Within HSEsol, SnCa2Se4 (#65) is found to have a theoretical bandgap of 1.13 eV.
Within rev-vdW-DF2, Sn3MoS8 (#156) is found to have a theoretical bandgap of 0.00 eV.
VFe3 (I4/mmm) was studied in DFT-PBEsol (remark: doubtful), where its theoretical bandgap equals 0.00 eV.
Within DFT-HSE06, KAgHgS2 (C2/m) (-1.5% biaxial strain in the (010) plane) is found to have a theoretical bandgap of 1.23 eV.